Simulation summary

1. Ti4GeSe8 (R-3m): DFT-r2SCAN shear elastic modulus 32.4 GPa, E 77.3 GPa, Poisson's ratio (μ) 0.19, ρ 5.02 g/cm3, bulk modulus 40.1 GPa, AU 0.79
2. monoclinic Ba2Te3O8 (C2/c, #15): r2SCAN+rVV10 effective mass of electrons 3.00 m0
3. tetragonal TiV2N (P4/nmm, #129): DFT-r2SCAN ΔEf -1.0 eV/atom
4. NaHg2F6 (C2/m): r2SCAN+rVV10 ΔEf -1.7 eV/atom
5. trigonal CeMn(PO4)2 (P-3m1, #164): r2SCAN+U electric field gradient Vzz at Mn -3.49 ×10²¹ V/m², EFG asymmetry parameter η at the Mn site 0.00, magnitude of the Mn quadrupole coupling constant 27.8 MHz, highest NQR transition frequency for Mn 8.35 MHz, electric field gradient Vzz at P -1.05 ×10²¹ V/m², EFG asymmetry parameter η at the P site 0.00
6. monoclinic silicon dioxide (Cm, #8): r2SCAN shifted to the HSE06 gap static index of refraction (electronic only) 1.37, electronic dielectric constant 1.89, index of refraction at 589 nm 1.38, optical birefringence (λ → ∞) 0.001, birefringence at 589 nm 0.001, Abbe number 87; vs experiment: SiO2 (amorphous): electronic permittivity = 2.25; SiO2 (quartz, P3121): size of the birefringence = 0.009 (approximate value); SiO2 (α-quartz, P3121): refractive index = 1.5442 (at 589.2 nm)
7. dashkovaite (magnesium formate dihydrate): r2SCAN+rVV10 effective electron mass at 6° to the ab-plane normal 3.3 m0, electron m* at 6° relative to the a axis 5.9 m0, electron m* (∥ b) 5.9 m0
8. hexagonal Y3Mg3PdAu2 (P-62m, #189): DFT-r2SCAN λ_dip (reflectance) 740 nm, reflectivity at the dip wavelength 56 %
9. monoclinic Ba4Pt2Ag5 (P2/m, #10): DFT-r2SCAN mean imaginary part of the interband dielectric function from 800 to 2500 nm 23
10. monoclinic BaSn2F10 (C2/c, #15): DFT-r2SCAN mean atoms-in-molecules (AIM) basin volume for Ba 24.2 Å3, mean atoms-in-molecules (AIM) basin volume for Sn 9.4 Å3, mean atoms-in-molecules (AIM) basin volume for F 14.2 Å3
11. hexagonal HfV6Ge6 (P6/mmm, #191): DFT-r2SCAN DOS at EF 0.41 per eV per atom
12. MgMn2Pd3 (P2/m): DFT-r2SCAN ΔEf -0.6 eV/atom
13. monoclinic Mn2SnS6 (C2/m, #12): r2SCAN+rVV10 shear elastic modulus 23.6 GPa, E 58.6 GPa, Poisson's ratio (μ) 0.24, ρ 3.89 g/cm3, bulk modulus 26.8 GPa, AU 6.5
14. triclinic AgZrF6 (P-1, #2): DFT-r2SCAN ΔEf -3.0 eV/atom
15. tetragonal Sr2PtGa3Al4 (P-4m2, #115): DFT-r2SCAN Sr 4d projected DOS at the Fermi level (states/eV per Sr atom) 0.32, Pt 5d projected DOS at the Fermi level (states/eV per Pt atom) 0.22, Ga 4s projected DOS at the Fermi level (states/eV per Ga atom) 0.027, Ga 4p projected DOS at the Fermi level (states/eV per Ga atom) 0.25, Al 3p projected DOS at the Fermi level (states/eV per Al atom) 0.21
16. trigonal TlPu2O6 (P-31m, #162): DFT-HSE06 calculated min. direct gap 1.86 eV
17. Zr2MoIn (P4/mmm): DFT-r2SCAN perceptual lightness L* 77, redness (a*) 2, yellowness (b*) -6, CIE 1976 a,b chroma 7
18. triclinic C24H24Cl6Sb (P-1, #2): r2SCAN+rVV10 DOS at the Fermi level (SOC included) 0.04 per eV per atom
19. tetragonal KEuCu2Te4 (P4mm, #99): r2SCAN+rVV10 normalized first moment of the occupied Cu 3d projected density of states about EF -2.47 eV, occupation n_5s per Te atom 1.8, normalized first moment of the occupied Te 5s projected density of states about EF -11.59 eV, occupation n_5p per Te atom 4.5, normalized first moment of the occupied Te 5p projected density of states about EF -3.23 eV
20. orthorhombic YZr2Pb (Cmcm, #63): DFT-r2SCAN ρλ product along the least favorable axis 207 ×10⁻¹⁶ Ω m²
21. monoclinic Sr3AgGa3 (C2/m, #12): DFT-r2SCAN ρλ product along the least favorable axis 66.0 ×10⁻¹⁶ Ω m²
22. monoclinic Zr4Au2In5 (P2/m, #10): DFT-r2SCAN elastic constant C46 4.3 GPa
23. tetragonal Cs3Mn2Cl2F5 (I4/mmm, #139): r2SCAN+U shifted to the HSE06 gap real part of the refractive index at 589 nm with the electric field perpendicular to c 1.63, refractive index nc at 589 nm 1.64
24. Cu3ScSe3 (R-3): DFT-r2SCAN energy separation between the two highest valence bands 0.00 eV